When Cu5Mn4F18 (No. 5) is calculated with r²SCAN, the highest magnetic moment on any atom is 4.09 μB, the volume magnetization μ0M is 0.55 T and the energy of the lowest non-ferromagnetic order relative to the ferromagnetic state is -33 meV per magnetic atom. When Sc2Pt3Zn (No. 123) is calculated with r²SCAN, the density is 12.44 g cm⁻³, the energy above the convex hull of competing phases is 20 meV/atom, the cohesive energy per atom is 5.55 eV per atom and the density of states at the Fermi level is 0.34 per eV per atom. We ran r²SCAN on BaB2O3F2 (No. 4) and found that its density is 4.65 g cm⁻³, its energy above the convex hull of competing phases is -14 meV/atom and its cohesive energy per atom is 6.29 eV per atom. We ran PBE on Co3Cr5O12 (R3) and found that its theoretical min. direct gap is 0.46 eV. When Na2Ni2TiO5 (No. 6) is calculated with r²SCAN+U (remark: the magnetic order is undecided), the highest magnetic moment on any atom is 1.68 μB, the volume magnetization μ0M is 0.00 T and the energy of the lowest non-ferromagnetic order relative to the ferromagnetic state is -13 meV per magnetic atom. We ran r²SCAN on Rb2HfO3 (C2/m) and found that its density is 6.55 g cm⁻³, its energy above the convex hull of competing phases is 105 meV/atom and its cohesive energy per atom is 5.32 eV per atom. When LiBPO4F (No. 4) (compare: mixture) is calculated with LDA, the V0 (LDA) is 10.87 Å^3/atom and the LDA formation energy is -2.749 eV per atom. When TlCl (No. 225) is calculated with r²SCAN, the theoretical bandgap energy is 2.72 eV. Experiment gives TlCl (Pm-3m) a band gap of 3.22 eV (indirect). When EuCoGa5 (P4/mmm) is calculated with r²SCAN, the modulus of rigidity (G) is 61.3 GPa and the Young's modulus of elasticity is 148 GPa. We ran r²SCAN on TaV3Re4 (Im-3m) and found that its density is 15.49 g cm⁻³, its energy above the convex hull of competing phases is 51 meV/atom, its cohesive energy per atom is 6.92 eV per atom and its density of states at the Fermi level is 0.34 per eV per atom. When YBeScO4 (No. 62) (gap: HSE06, wavelength: 589, thickness: 500) is calculated with r²SCAN with independent particles and HSE06's gap, at 589 nm, the refractive index at 589 nm (for photon energies below the direct gap) is 1.89 and the birefringence at 589 nm (if below the direct band gap) is 0.055. We ran r²SCAN on Mn2Fe2Cu (No. 123) and found that its ΔEf is 0.01 eV per atom. We ran r²SCAN on Nb2AlC MAX phase (P63/mmc) and found that its density is 6.41 g cm⁻³, its energy above the convex hull of competing phases is 1 meV/atom, its cohesive energy per atom is 6.61 eV per atom and its density of states at the Fermi level is 0.39 per eV per atom. In experiments on Nb2AlC (P63/mmc), the density is 6.34 g/cm³ (polycrystal). When Er2MgTe4 (No. 227) is calculated with PBE (remark: 4f levels left out), the theoretical bandgap energy is 0.67 eV. When Y3Ni2 (No. 65) (NSP calculation) is calculated with r²SCAN, the modulus of rigidity (G) is 19 GPa and the Young's modulus of elasticity is 51 GPa. When Hf3Pt (No. 63) is calculated with PBE, the volume is 20.9 Å^3/atom.